First-principles data

a-SiO<sub>2</sub> with an OH site density of 4.1 sites/nm², reaction O-[C3H9Si]* + Hf(OiPr)4 → O-Hf(OiPr)3* + [C3H9Si]OiPr (Hf(OiPr)4 = tetraisopropoxohafnium) at a full inhibitor layer of (dimethylamino)trimethylsilane (bound by SiMe3(NMe2) + H* → SiC3H9* + C2H7N; 2.8 per nm²), less one molecule per cell,, 1.45 nm² periodic slab, gas held at 10 Pa / transition-state theory on optB88-vdW//r2SCAN+rVV10 (remark: not checked against measurements; crowded by its periodic images; from a constrained structure, not a true saddle; one patch of a glass that a learned potential made; the slab has a lower form; the top may be a constrained point on the way into the layer; with estimated vibrations) / log10 of the net rate per site in s⁻¹, ignoring competing reactions (150 °C) 1.4 / log10 of the net rate per site in s⁻¹, ignoring competing reactions (250 °C) 0.1 / log10 of the net rate per site in s⁻¹, ignoring competing reactions (350 °C) -0.7
underdense amorphous InGaZnO<sub>4</sub> of density 4.75 g/cm³, O atom (bonded to 3 In at 2.07 to 2.11 Å), pristine structure from quench run 2 / LAK on r2SCAN geometries (remark: such values missed their lab check; a learned potential made the glass) / quadrupole coupling C_Q of ¹⁷O 4.38 MHz